Computed values

1. orthorhombic tungsten diphosphide: DFT-r2SCAN net magnetic moment μ 0.0 μB/atom
2. Cs2Cd3Te4 in Ibam: DFT-HSE06 theoretical minimum direct band gap 2.49 eV, bandgap calculated with spin–orbit coupling (SOC) 2.24 eV [expt.: band gap = 2.45 eV (direct), band gap = 2.45 eV (single crystal, direct, undoped)]
3. kotulskite (PdTe) in P63/mmc, (10-10) surface, slab: large: DFT-r2SCAN H adsorption energy (r2SCAN) 0.09 eV, ΔE_CO* (r2SCAN) -0.73 eV, r2SCAN adsorption energy of H relative to that of CO 0.82 eV
4. Ba3 In1 O1(110) in Pm-3m, cubic: RPBE adsorption energy of intact N2 (RPBE) -0.28 eV
5. gallium molybdate (Ga2Mo3O12) in R-3, rhombohedral, (01-12) slab, on: cation: DFT-r2SCAN H2O adsorption energy at a metal or metalloid cation site -1.14 eV
6. B1 Fe1 Mn1(131) in Fmmm, orthorhombic: DFT-r2SCAN work function φ 4.5 eV
7. As7 Cu4 O24 Te1 in C2, monoclinic: DFT-r2SCAN bulk elastic modulus 142 GPa
8. As4 Si1 Sn1 Zn2 in I-4, tetragonal: QSGW smallest direct gap from quasiparticle self-consistent GW 1.64 eV
9. Ag1 Cu1 La2 O2 Se2 in Pccm, orthorhombic: DFT-HSE06 theoretical minimum direct band gap 2.30 eV, bandgap calculated with spin–orbit coupling (SOC) 2.20 eV, ρ 6.91 g cm⁻³, energy above the convex hull of competing phases 10 meV/atom
10. chalcopyrite-ordered InGaAs2: HSE06 with spin-orbit coupling theoretical VBM–CBM gap 0.7 eV [expt.: Ga0.5In0.5As (alloy): band gap = 0.8 eV (polycrystal, 100 K, direct, n = 5e16 to 2.5e18 cm-3, photoconductivity)]
11. Ba7 Gd1 K1 O32 Sr7 in P1, triclinic: DFT-r2SCAN theoretical VBM–CBM gap 3.1 eV
12. Al1 Ba2 Sb1 Te2 in Pnma, orthorhombic: r2SCAN+rVV10 ρ 5.23 g cm⁻³, energy above the convex hull of competing phases 91 meV/atom, E_coh 4.06 eV/atom